reaction Mo((CH3)3CN)2(N(CH3)2)2(g) → Mo(s) + 2 CH3C(CH2)CH3(g) + 4 HCN(g) + 5 H2(g) / ωB97M-V with measured sublimation enthalpies (remark: this method missed its lab check) / reaction enthalpy at 298 K: 5.78 eV